{"formula": "the aqueous cleavage of the Ge-Si bond of Ge(SiH3)2F-SiH3 (a cluster model of SiGe) by water", "case": "3 further explicit waters, in pure water, associative path", "xc": "r²SCAN-D4/SMD//B3LYP-D4", "remark": "this method missed its lab check; a structure keeps a stray imaginary mode", "Gibbs free energy change for forming the intermediate adduct from the separated reactants at 25 °C [kJ/mol]": 18.4}
{"formula": "acid hydrolysis of the Ga–P bond in the GaP cluster model Ga(OH)2(H2O)-PH2 by aqueous H3O⁺", "case": "extra explicit H2O: 2, etchant: 1 mol/L, reaction type: hydrolysis", "xc": "DLPNO-CCSD(T)/CBS//B3LYP-D4 plus ωB97M-V/SMD solvation", "remark": "this method missed its lab check; a structure keeps a stray imaginary mode; includes the metal's uptake of water; the metal may hold too few waters", "ΔG(separated reactants → intermediate) at 25 °C (bond intact, no new groups on the metal other than aqua ligands) [kJ/mol]": -7.7}
{"formula": "wet-etch step in which HCl in water breaks the Si-O bond of the SiO2 cluster model Si(OH)3-OSiH3", "case": "3 additional explicit water molecules, 1 M preassociated etchant, associative pathway", "xc": "LC-ωPBE-D3(BJ)/SMD//B3LYP-D4", "remark": "this method missed its lab check; a structure keeps a stray imaginary mode", "Gibbs free energy change for forming the intermediate adduct from the separated reactants at 25 °C [kJ/mol]": 75.4}
{"formula": "the aqueous cleavage of the Si-Br bond of Si(SiH3)3-Br (a cluster model of silicon after a halogen's etch) by acid hydrolysis with H3O⁺", "case": "3 further explicit waters, etchant at 1 mol/L, associative path", "xc": "r²SCAN-D4/SMD//B3LYP-D4", "remark": "this method missed its lab check; probably too high, as the hydronium must stay beside the bond", "Gibbs free energy change for forming the intermediate adduct from the separated reactants at 25 °C [kJ/mol]": 63.1, "free energy of the product complex with respect to the isolated reactants at 25 °C [kJ/mol]": 53.7}